{"formula": "Ca3Ir(CN)3", "sg": "#176", "case": "evaluated at temperature T = 300 K", "xc": "r²SCAN", "cubic forces at classical thermal displacements percent of harmonic": 17, "four phonon percent of heat carrying phonons scattering": 19, "tunnelling percent of conductivity": 11}
{"formula": "Sr2BiAlS5", "sg": "#36", "case": "evaluated at temperature T = 300 K", "xc": "r²SCAN", "cubic forces at classical thermal displacements percent of harmonic": 19, "four phonon percent of heat carrying phonons scattering": 12, "tunnelling percent of conductivity": 13}
{"formula": "BaTb2S4", "sg": "Pnma", "case": "at 600 K", "xc": "r²SCAN+rVV10", "cubic forces at classical thermal displacements percent of harmonic": 25, "four phonon percent of heat carrying phonons scattering": 8, "tunnelling percent of conductivity": 13}
{"formula": "Mg15ZnO16", "sg": "P4/mmm", "case": "at 600 K", "xc": "r²SCAN", "cubic forces at classical thermal displacements percent of harmonic": 17, "four phonon percent of heat carrying phonons scattering": 14}